Simulation summary

| Crystal | Symmetry | Case | Method | Remark | Result |
|---|---|---|---|---|---|
| AgCoAs$_{4}$(11$\bar{2}$0) surface | R$\bar{3}$m, No. 166 | 4.2 Å thick layer | DFT-PBE | doubtful | density of states within about 0.2 eV of the Fermi level 0.407 states/eV per atom |
| C40 tantalum digermanide | - | - | SevenNet-l3i5 (machine-learned potential) | - | formation energy -0.23 eV per atom |
| Si$_{3}$Ge$_{5}$ | P$\bar{4}$3m, No. 215 | - | DFT-PBEsol | - | bulk modulus 78 GPa |
| B1 scandium monosulfide(110) surface | - | 10.9 Å thick layer | DFT-PBEsol | - | density of states within about 0.2 eV of the Fermi level 0.467 states/eV per atom |
| Si$_{3}$C | P3m1, No. 156 | neutral Si vacancy (site 1 of 9), periodic cell with 36 atoms | GFN1-xTB (tight binding) | - | density of states within about 0.4 eV of the Fermi level 0.272 states/eV per atom |
| Bi$_{3}$Pd$_{4}$Ba$_{2}$As | I4mm, No. 107 | - | rVV10 | - | density of states within about 0.4 eV of the Fermi level 0.586 states/eV per atom |
| Sn$_{2}$Zr$_{2}$S$_{4}$TeSe$_{3}$ | - | freestanding sheet | revPBE | - | formation energy -0.85 eV per atom |
| AlInPSb(11$\bar{2}$0) surface | R3m, No. 160 | 8.5 Å thick layer | HSE06@PBE | - | ionization energy 5.39 eV |